Formula & Symmetry & Case & Method & Remark & Result \\
\hline
α-cristobalite SiO$_{2}$(101) surface with 4.9 single silanol groups/nm² & - & reaction O-H* + SiF4 → O-SiF3* + HF (first ligand exchange), 1.63 nm² cell & transition-state theory on rev-vdW-DF2//r2SCAN+rVV10 & r2SCAN+rVV10 missed its lab check on barriers & base-10 logarithm of the forward reaction rate (s⁻¹ per vacant site) for the gaseous reactant at 1 Torr and 100 °C -6.3; base-10 logarithm of the forward reaction rate (s⁻¹ per vacant site) for the gaseous reactant at 1 Torr and 200 °C -4.9; base-10 logarithm of the forward reaction rate (s⁻¹ per vacant site) for the gaseous reactant at 1 Torr and 300 °C -4.0; base-10 logarithm of the forward reaction rate (s⁻¹ per vacant site) for the gaseous reactant at 1 Torr and 400 °C -3.3; base-10 logarithm of the forward reaction rate constant (s⁻¹) from the adsorbed complex at 100 °C 1.6; base-10 logarithm of the forward reaction rate constant (s⁻¹) from the adsorbed complex at 200 °C 3.5 \\
OH⁻-mediated Ge–O cleavage of Ge(OH)$_{3}$-OSiH$_{3}$, a cluster model of oxidized SiGe, in aqueous solution & - & 2 further explicit waters, etchant at 1 mol/L, associative path & LC-ωPBE-D3(BJ)/SMD//B3LYP-D4 & this method missed its lab check & effective activation Gibbs energy at 25 °C (maximum rise above the lowest preceding minimum, reactants included) 38.3 kJ mol⁻¹; log10 k (Eyring, per bond, k in s⁻¹, 25 °C, 1 M etchant) 6.1 \\
m-zirconia & - & Ti–La defect pair (TiZr–LaZr), charge -2, spin 1/2, about C1 symmetry, nucleus: Ti with 7 O at 1.92 to 2.66 Å, part of the defect and with the most spin & DD-PBE0 on HSE06 geometries & - & ∫(ρ↑ − ρ↓) dV over the atom's Voronoi cell 0.889 electrons \\
a-In-Zn-O (cation ratio In:Zn = 1:2) & - & Zn atom (bonded to 4 O at 1.96 to 2.01 Å) (the lower in coupling of 2 such), defect-free, quenched sample 6 & r2SCAN with semicore states & such values missed their lab check; a learned potential made the glass & nuclear quadrupole coupling constant C_Q of ⁶⁷Zn -11.1 MHz \\
silicon-I & - & Li–Zn defect pair ($\mathrm{Li_{i}}$–$\mathrm{Zn_{Si}}$), charge 0, spin 1/2, about C1 symmetry, nucleus: Si with 4 Si at 2.36 to 2.37 Å, 5.91 Å from the atom with the most spin & HSE06 & probably depends on the cell's size; the isotropic part lacks core polarization & ²⁹Si A-tensor principal component of least magnitude -1.45 MHz; middle principal silicon-29 HFC value by magnitude -2.21 MHz; silicon-29 hyperfine interaction along the principal axis of strongest coupling -16.5 MHz \\
Ru_3 cluster supported on a MoTe$_{2}$ monolayer & - & - & r2SCAN+rVV10 & this method missed its lab check; reactions weren't searched for, so a lower one may exist & energy of the surface-bond-breaking configuration relative to the lowest-energy intact configuration -6.34 eV \\
the gas-phase insertion Ta(CH3)3Cl2 + SiCl2 → Ta(SiCl3)(CH3)3Cl & - & - & collision-limit rate theory on CCSD(T)//ωB97X-D3(BJ) & the same calculation in ωB97M-V missed its lab check on rates; no saddle was found, and the real rate may be far lower; may be far slower at low pressure & decadic logarithm of an upper limit on the reaction rate constant in cm³ per molecule per second at 100 °C in the high-pressure limit -9.6; decadic logarithm of an upper limit on the reaction rate constant in cm³ per molecule per second at 200 °C in the high-pressure limit -9.5; decadic logarithm of an upper limit on the reaction rate constant in cm³ per molecule per second at 300 °C in the high-pressure limit -9.5; decadic logarithm of an upper limit on the reaction rate constant in cm³ per molecule per second at 400 °C in the high-pressure limit -9.7 \\
isolated slab with 8 metal-atom layers built from bulk ferroelectric Pca21 HfO$_{2}$ in the (101) orientation & - & polar axis c, 1×2 cell, with 1 × (F⁻ added on the positive face and O replaced by F on the negative face) per 73 Å² cell & r2SCAN+rVV10 & not checked against measurements; includes the effect of the field from its faces' net charge; the bare film is only metastable & energy change relative to the clean slab per surface charge pair added, with HF uptake and H$_{2}$O release (negative if favourable) -5.072 eV \\
reconstructed β-Si$_{3}$N$_{4}$(0001) without any termination & - & one impact of a neutral 25 eV N atom, incident along the normal, aimed at a point 0.1 Å from the highest Si atom, on a line that passes 0.10 Å from Si 0.6 Å below the top and 1.66 Å from N at the top, slab at 0 K, at the moment of the greatest force on the projectile & r2SCAN molecular dynamics & one trajectory, not a mean & projectile force F$_{proj}$ 91.7 eV/Å; projectile distance to the closest silicon atom 1.12 Å; depth of the projectile relative to the highest host atom (positive below, negative above) -0.45 Å; projectile kinetic energy 3.87 eV \\
unfunctionalized MgO(100) & - & ordered monolayer of the alcohol C8H18O (R-OH → RO* + H*, R = octyl, H* on a surface anion), 3.79 molecules per nm², 1 per cell & rev-vdW-DF2 & this kind of calculation missed its lab check; such tilts were far too large; protons moved, so the layer isn't quite the equation's product & tail tilt angle θ from the surface normal 49 ° \\
InGaZnO$_{4}$ (IGZO) & P2/m, No. 10 & vacancy–Zn defect pair (VO–ZnGa), Ga and Zn ordered in rows, charge 0, spin 1/2, on the O site with 2 Ga and 2 Zn at a mean 1.99 Å, about Cs symmetry, nucleus: In with 6 O at 2.15 to 2.23 Å, 3.56 Å from the atom with the most spin, mean of 2 alike & r2SCAN on HSE06 geometries & this charge is never the stable one & quadrupolar coupling constant C$_{Q}$ of ¹¹⁵In 176 MHz; ∫(ρ↑ − ρ↓) dV over the atom's Voronoi cell 0.003 electrons \\
the reaction Al(N(CH3)2)2(hfac)* → Al(N(CH3)2)(hfac)* + N(CH3)2* on Al/Cu-terminated η2-CuAl(001) (axes b < c < a) & - & hfac: hexafluoroacetylacetonate & r2SCAN+rVV10//rev-vdW-DF2 & this method puts whole depositions too far uphill & ΔE of reaction with adsorbates at infinite separation -0.16 eV \\
reaction Al(CH3)3* → Al(CH3)2* + CH3* on Al/Sc-terminated Al3Sc(111) precovered with 2.5 Me-amd per nm² & - & 2.03 nm² cell, Me-amd: N,N'-dimethylacetamidinate & optB88-vdW//rev-vdW-DF2 & the same calculation in rev-vdW-DF2 missed its lab check on clean surfaces' barriers; the barrier may be too high, as the path starts above the reactants' lowest state; the surface itself rearranges; the layer rearranges into a higher form than its reference, and a lower one may exist & activation barrier for the back reaction starting from separately adsorbed products 0.82 eV; transition-state level on the energy profile, with the gas-phase reactant as zero -0.53 eV \\
amorphous phase of In-Ga-Zn-O with 3:2:1 cation stoichiometry & - & In atom (bonded to 5 O; 2.93 Å from the defect) at interstitial H (charge -1; as a hydroxyl; nearest metals Ga at 2.5 Å, In at 2.7 Å, In at 2.9 Å, In at 2.9 Å and In at 3.0 Å) & r²SCAN & not checked against measurements; a learned potential made the glass; it may ionize in a larger cell; metals trap two of the electrons, and in HSE06 such forms are almost never as stable as charge +1; includes a lasting rearrangement of the glass; without the cell's charged background, about 0.2 eV higher per unit of positive charge; with the core hole its sign may differ & In 1s binding energy shift in the initial-state approximation, relative to the In mean in the pristine film 0.14 eV; initial-state indium 1s core-electron binding energy minus that of the same atom without the defect 0.02 eV \\
reaction SiHCl3* → SiHCl2* + Cl* on Si-terminated MnP-type RhSi(011) (axes b < a < c) precovered with 3.8 CH2CHCH2 per nm² & - & 1.58 nm² cell & RPBE//rev-vdW-DF2 & the layer has a lower arrangement that the search missed; the layer rearranges into a higher form than its reference, and a lower one may exist; the saddle is mainly another motion than the bond's breaking; further bonds break past the saddle & activation barrier relative to the adsorbed reactant 0.93 eV \\
a-BN (sp²) & - & reaction B-N + H2S → B-SH + H-N of one molecule with one B-N bond, at one 1.42 Å bond picked as typical, with the attacked B bonded to 3 N, and the leaving N to 3 B at angles of 102° and 115° to the bond & r2SCAN on r2SCAN+rVV10 geometries & the same calculation in r2SCAN+rVV10 missed its lab check on reaction energies; the glass is a bond-switching model; the attacked bond doesn't fully break & energy of the product minus that of the free molecule plus the empty glass 1.17 eV \\